First-principles data

## NH$_2$/NH-terminated amorphous Si$_3$N$_4$ (4.3 NH$_2$/nm², 4.3 NH/nm²), band of the wag of NH2 bonded to Si (one mode per cell) at the reacting site before the step N-H* + SiMe3(NMe2) → N-SiMe3* + HNMe2, cell area 1.2 nm²
rev-vdW-DF2 results
remark: such values missed their lab check in r2SCAN+rVV10; one small patch, and a learned potential made the glass; less sure, as it couples to atoms that were held
vibrational frequency in the harmonic approximation: 663 cm⁻¹

## the reaction CHCHCCHCH2CHC* + O* → CCHCH2CHCCHC* + OH* on Pt(111)
r2SCAN+rVV10//rev-vdW-DF2 results
remark: the same calculation in rev-vdW-DF2 missed its lab check
activation energy E$_a$ (reference: reactants adsorbed separately): 1.74 eV

## gas-phase dissociative ionization e⁻ + NbF4(NHtBu) → NbF4 + NHtBu⁺ (rearranged) + 2 e⁻
B2GP-PLYP-D3(BJ)//ωB97X-D3(BJ) results
remark: not checked against measurements
0 K thermochemical threshold energy: 8.39 eV

## polar Pca2₁ ZrO$_2$ with cation-site Al and anion-site H fractions of 6.25% and 3.12% respectively, σ = 0, Zr$_{30}$Al$_2$O$_{62}$H$_2$ SQS (one configuration), homogeneous P reversal through P4_2/nmc
DFT (r2SCAN) results
remark: the same calculation in r2SCAN+rVV10 missed its lab check; real films switch at far lower fields
intrinsic switching field from the maximum slope of the energy path, forward: 7.9 MV/cm
ideal coercive field from the steepest point of the switching energy profile, backward: 4.6 MV/cm

## hydroxylated bixbyite-type In$_2$O$_3$(111) (3.4 bridging OH nm⁻²), band of the symmetric Hf-Cl stretch of Cl bonded to Hf (mixed with the antisymmetric In-O stretch of OH bonded to three In; one mode per cell) at the reacting site after the step O-H* + HfCl4 → O-HfCl3* + HCl, cell area 1.8 nm²
r2SCAN+rVV10 results
remark: the product may have lower forms
d$_{avg}$ of the bonds involved in the stretching mode: 2.402 Å
Cartesian harmonic force constant k coupling the two atoms along their bond: 10.0 eV/Å²

## bare θ-TaN(0001), ending in Ta, surface Ta atom (bonded to 3 N, and to O and 2 C of the adsorbate; 0.1 Å above the adsorbate-free surface's top heavy atom) beside reacted Mo(CO)6 (split into C5MoO5 (on Ta) and CO (on Ta)), surface concentration Γ = 1.12 nm⁻²
PBEsol ΔSCF on r2SCAN+rVV10 geometries results
remark: its lab check passed, but had no case like this; the surface is metastable, as it has a lower form; its calibration, in a metal, may not carry over; other products may be lower
Ta 4f7/2 binding energy (referenced to the Fermi level, calibrated to one measured line): 23.41 eV

## gaseous Cu(nacnac)(PF3)⁻, doublet, anion of: (N,N'-dimethyl-2,4-pentanediiminato)(trifluorophosphine)copper
ωB97X-D3(BJ) results
zero-point energy: 5.492 eV

## Si2N2O in Cmc21, P on Si's site, net spin 0 μB at charge +1 and 1 μB at charge 0
HISS results
remark: one charge is never the lowest (negative U)
mass-weighted lattice relaxation ΔQ between the +1 and 0 charge states: 3.02 amu^½ Å
peak atomic displacement for the +1/0 charge-state pair: 0.50 Å

## O-vacancy defect near the interface of an amorphous La$_2$O$_3$ film on amorphous HfO$_2$, a-La$_2$O$_3$ side, 1.5 Å from interface 2, local coordination 1 Hf + 2 La, Fermi level at the valence band maximum of a-La$_2$O$_3$, O$_2$ molecule reference
HISS results
remark: one site in one model; a lower structure may be missing; not checked against measurements
E^f (q = +2): -1.82 eV

## heavily Pb-doped In$_2$O$_3$ (Ia-3) with 3.12% substitution on the In sublattice (9.5×10²⁰ cm⁻³), dopants: neutral and periodic, site neighbors: 6 O, lattice: undoped r2SCAN, site symmetry: 2, SOC: off
TASK on r2SCAN geometries results
remark: not checked against measurements; another form is close in energy, and other methods may prefer it; its carriers are neither clearly free nor bound
valence-band shift ΔE$_v$ relative to the undoped crystal, aligned at the host cores: -0.008 eV
retained spectral weight at the valence band maximum (VBM): 99 %
projection of the VBM state onto Pb: 0.4 %
energy of the minority-spin valence band edge relative to the majority-spin edge: 0.024 eV

## bare amorphous Al2O3, surface Al atom (bonded to 3 O, and to C of the adsorbate; 0.3 Å below the adsorbate-free surface's top heavy atom) beside intact adsorbed CO, coverage 0.90 per nm²
PBEsol ΔSCF on r2SCAN+rVV10 geometries results
remark: one small patch, and a learned potential made the glass
ΔBE(Al 2p3/2) vs. the substrate peak: -0.18 eV

## InFI$_2$ + HI → InI$_3$ + HF (gas-phase protonolysis)
ωB97X-D3(BJ) results
entropy change of the reaction at 298 K and 1 bar: -19.3 J/(mol K)
ΔZPE_rxn: 7.2 kJ/mol

## wurtzite ZnO:In with 8.33% cation-site substitution and 4.17% of cation sites vacant for charge compensation, no applied stress, one SQS realization with cell contents Zn$_{42}$In$_4$O$_{48}$, uniformly poled (one domain)
hybrid DFT (HSE06) results
remark: not checked against measurements
e33: 1.96 C/m2
e31: -0.46 C/m2
e15: -0.38 C/m2
thin-film piezoelectric stress constant e31,f (clamped): -1.63 C/m2

## non-crystalline In–Ga–Zn oxide with [In]:[Ga]:[Zn] = 3:2:1, In atom (bonded to 5 O; to 6 O without the defect; 3.65 Å from the defect) at interstitial H (charge -1; as H on metal; nearest metals Ga at 1.7 Å, Ga at 1.9 Å, Ga at 2.8 Å, Ga at 2.9 Å and In at 3.3 Å)
HSE06 on r2SCAN geometries results
remark: such values missed their lab check, which had only other elements; a learned potential made the glass; usually not the lowest form at this charge
quadrupole coupling constant C_Q of ¹¹⁵In: 216 MHz

## non-crystalline In–Ga–Zn oxide with [In]:[Ga]:[Zn] = 5:1:3, O atom (neighbours Zn at 1.92 Å (which has 4 O), Zn at 2.06 Å (4 O), In at 2.13 Å (5 O), In at 2.37 Å (6 O); 2.03 Å from the defect) at an O vacancy (charge +2; the missing O was bonded to 1 In and 3 Zn; nearest metals Zn at 2.2 Å, In at 2.2 Å, Zn at 2.3 Å, Zn at 2.3 Å and In at 2.8 Å)
LAK on r2SCAN geometries results
remark: such values missed their lab check; a learned potential made the glass
oxygen-17 quadrupolar coupling C_Q: 2.04 MHz
asymmetry parameter of the nuclear quadrupole interaction: 0.22

## O-covered (6.6 atoms/nm²), Al/Co-terminated CoAl(110) surface with one C adatom added, surface cell area 0.91 nm²
rev-vdW-DF2 results
minimum bond length from adsorbed-species carbon to surface cobalt: 1.74 Å
minimum bond length from adsorbed-species carbon to surface aluminum: 2.10 Å

## interstitial N atom in a stack of amorphous HfO$_2$ and amorphous SiO$_2$ contacted on both sides by TiN(001) electrodes, with 1.7 additional O atoms per square nanometre, in the electrode's outer plane at interface 2 (with the amorphous SiO2), 8.6×10¹³ per cm²
hybrid DFT (HSE06) results
remark: one site in one model
Bader partial charge of N: -1.23 e

## K interstitial close to the Si(001)/Si$_4$O$_5$N$_2$ interface, 0.3 Å into the Si from interface 2, bonded to 1 H + 2 N + 6 O at charge +1, bonded to 1 H + 2 N + 2 O + 2 Si at charge -1
hybrid DFT (HSE06) results
remark: one site in one model; one charge is only metastable; includes a wider rearrangement of the stack; its depth differs with its charge; this method missed its lab check; includes rebonding
vertical CTL (0 → +1) referenced to the Si VBM: 0.31 eV
structural relaxation energy after vertical charging, q = 0 to q = +1: 2.89 eV
1D configuration coordinate offset ΔQ, charge states +1/0: 20.9 amu^½ Å

## free-standing rock-salt (Fm-3m) GaN(110) slab with 9 cation layers, pristine surface
r2SCAN+rVV10 results
remark: not checked against measurements; it may have no barrier to the lower form; only metastable
average bond length d$_{avg}$ of surface N coordinated to 4 metal atoms: 2.04 Å
Bader partial charge averaged over surface nitrogen atoms bridging 4 cations: -1.45 e

## CH$_3$CH$_2$OH* → CH$_3$CH$_2$O* + H* on Ru(0001) with 1.9 nm⁻² of preadsorbed 1,3-cyclohexadiene, 1.59 nm² cell, chd: 1,3-cyclohexadiene
r2SCAN+rVV10//rev-vdW-DF2 results
remark: the same calculation in rev-vdW-DF2 missed its lab check on clean surfaces' barriers; any barrier to entering the layer is left out
apparent activation barrier, referenced to the gas-phase reactant: -0.09 eV

## GaAs(110) with one OH on each surface Ga atom and one H on each surface As atom, Si atom (in Cl5Si2; bonded to 3 Cl and Si) of the adsorbed product of the step O-H* + Si2Cl6 → O-Si(SiCl3)Cl2* + HCl (SiCl3 = trichlorosilyl), surface concentration Γ = 0.74 nm⁻²
r2SCAN+rVV10 results
remark: the surface is metastable, as it has a lower form; the product may have lower forms
shortest Si–Cl bond: 2.04 Å
max. Si-Cl bond distance: 2.06 Å
bond length d(Si-Si): 2.34 Å
height above the topmost non-hydrogen atom of the adsorbate-free surface: 2.9 Å

## gaseous Ni(NMe2)2, name: bis(dimethylamido)nickel
G0W0@ωB97X-D3(BJ)//ωB97X-D3(BJ) results
remark: not checked against measurements; a ground state's spin is unsure
BE of occupied level 19 (levels counted from the highest, degeneracies grouped): 14.8 eV
BE of occupied level 20 (levels counted from the highest, degeneracies grouped): 14.8 eV
BE of occupied level 21 (levels counted from the highest, degeneracies grouped): 15.0 eV
BE of occupied level 22 (levels counted from the highest, degeneracies grouped): 15.1 eV
BE of occupied level 23 (levels counted from the highest, degeneracies grouped): 15.2 eV
BE of occupied level 24 (levels counted from the highest, degeneracies grouped): 15.5 eV

## c-BN, Si atom occupying a B lattice site, charge 0, spin 1/2, about C3v symmetry, nucleus: B with 4 N at 1.55 to 1.57 Å, 2.58 Å from the atom with the most spin, mean of 3 alike
hybrid DFT (HSE06) results
remark: this charge is never the stable one; the cell is far too small for this state
boron-11 quadrupole coupling constant (QCC): 0.51 MHz
nuclear quadrupole coupling asymmetry η: 0.71
atomic spin population (Voronoi partitioning): 0.015 electrons
l = 1 component of the spin population in the atom's PAW sphere: 0.003 electrons

## the reaction MoCp(CO)2(NO)* + O* → Mo(cyclo[CCHCHCHCH])(CO)2(NO)* + OH* on Mo(321) precovered with 10.8 O per nm², 1.67 nm² cell
harmonic transition-state theory on RPBE//rev-vdW-DF2 results
remark: may be too fast, as any rise to the separated fragments isn't counted
log10 of the forward rate constant in s⁻¹ at 200 °C, per site at unit coverages: -13.5
log10 of the forward rate constant in s⁻¹ at 300 °C, per site at unit coverages: -8.9
log10 of the forward rate constant in s⁻¹ at 400 °C, per site at unit coverages: -5.6

## Cl/Si(100)-(2×1) with Cl-Si-Si-Cl dimers, etch step (*Si)2(*SiCl)Si• + Cl2(g) → (*Si)2(*SiCl)SiCl + Cl(g) (the dangling bond taking Cl from Cl2), 1.18 nm² surface cell
r2SCAN+rVV10 results
d(Si–Cl) of the new bond in the product: 2.06 Å

## P(CH$_3$)$_3$ adsorbates on η2-CuAl(001) with Al/Cu termination, b < c < a axis convention, surface cell area 1.23 nm²
rev-vdW-DF2 results
surface work function at 3.2 adsorbates/nm²: 1.89 eV
mean net charge per adsorbate from Bader analysis, coverage 3.2 per nm²: -0.13 e

## amorphous oxide of In and Zn in the atomic ratio 1:3, In atom (with a share of the trapped electrons; neighbours O at 2.03, 2.17 and 2.18 Å; nearest metal Zn at 2.51 Å; 3.35 Å from the defect) at interstitial H (charge -1; as a hydroxyl; nearest metals Zn at 2.5 Å, Zn at 2.6 Å, Zn at 2.7 Å, Zn at 2.7 Å and In at 2.9 Å)
r2SCAN ΔSCF results
remark: not checked against measurements; a learned potential made the glass; it may ionize in a larger cell; metals trap two of the electrons, and in HSE06 such forms are almost never as stable as charge +1; includes a lasting rearrangement of the glass; without the cell's charged background, about 0.2 eV higher per unit of positive charge
ΔBE(In 3d) relative to the In mean in the defect-free film: -0.46 eV

## amorphous oxide of In and Ga in the atomic ratio 1:5, Ga atom (with a share of the trapped electrons; neighbours O at 1.89, 1.90 and 2.03 Å; nearest metal In at 2.62 Å; 2.48 Å from the defect) at interstitial H (charge -1; as a hydroxyl; nearest metals Ga at 2.5 Å, Ga at 2.5 Å, Ga at 2.6 Å, Ga at 2.6 Å and Ga at 3.0 Å)
LAK on r2SCAN geometries results
remark: such values missed their lab check; a learned potential made the glass; metals trap two of the electrons, and in HSE06 such forms are almost never as stable as charge +1
⁷¹Ga quadrupolar coupling constant C_Q: 26.2 MHz
asymmetry parameter of the nuclear quadrupole interaction: 0.89

## pristine TiN (100) facet, Al atom (in AlCl2; bonded to 2 Cl, and to N and Ti of the surface) of the adsorbed product of the step AlCl3 → AlCl2* + Cl*, surface concentration Γ = 0.86 nm⁻²
PBEsol ΔSCF on r2SCAN+rVV10 geometries results
remark: not checked against measurements; the product may have lower forms
Al 2p3/2 BE shift from Al with 3 bonded Cl neighbors in AlCl$_3$ vapor (WF of the adsorbate-free surface added): -6.06 eV

## 4H-SiC in P6$_3$mc, Pt at an interstitial site, 4H polytype, charge -1, spin 1/2, about C1 symmetry, nucleus: Si with 4 C at 1.79 to 1.90 Å, 2.75 Å from the atom with the most spin
hybrid DFT (HSE06) results
atomic spin population (Voronoi partitioning): 0.044 electrons
s-orbital spin population in the atom's PAW sphere: 0.004 electrons
d contribution to the site's PAW-sphere spin magnetisation: 0.010 electrons

## amorphous oxide of In and Ga in the atomic ratio 1:2, O atom (bonded to 2 In and 1 Ga; to 1 In and 2 Ga without the defect; 2.37 Å from the defect) at an O vacancy (charge +2; the missing O was bonded to 2 In and 1 Ga; nearest metals Ga at 2.1 Å, In at 2.2 Å, In at 2.4 Å, Ga at 2.9 Å and Ga at 3.4 Å)
LAK on r2SCAN geometries results
remark: such values missed their lab check; a learned potential made the glass
oxygen-17 quadrupolar coupling C_Q: 5.57 MHz

## SiHN(CH$_3$)$_2$* → SiN(CH$_3$)$_2$* + H* on the Ni/Si-terminated NiSi(010) surface (lattice parameters b < a < c)
rev-vdW-DF2 results
remark: this method missed its lab check
activation energy from the adsorbed reactant: 0.76 eV